LaSrN2 (space group C2/m, monoclinic) by DFT (r2SCAN) → elastic constant C46 9.5 GPa